## freestanding nanosheet of polar Pmn2_1-phase HfO$_2$ with (100) faces and 8 cation layers, top and bottom surfaces each with 2 H$_2$O added per 39 Å², Miller indices of the 3.4 × 5.1 × 3.8 Å cell
r2SCAN+rVV10 results
remark: not checked against measurements
mid-film polar off-centering as a proportion of bulk, measured along the bulk off-centering direction: 99 %
size of the in-plane polar shift between the cation and anion sublattices in the middle of the film: 0.311 Å
magnitude of the relative cation–anion displacement along the surface normal in the middle of the slab: 0.000 Å